Computed values

formula	space group	functional	result	experiment
Ni7Hf3	P-1	DFT (r2SCAN)	density ρ 11.82 g/cm³; energy above the convex hull of competing phases 39 meV per atom; cohesive energy (E_coh) 5.63 eV per atom; total DOS at the Fermi energy 0.60 per eV per atom	-
rock-salt BaPo	-	r2SCAN+rVV10	density ρ 6.30 g/cm³; energy above the convex hull of competing phases -278 meV per atom; cohesive energy (E_coh) 4.20 eV per atom	density 6.3 g/cm³ (halite type)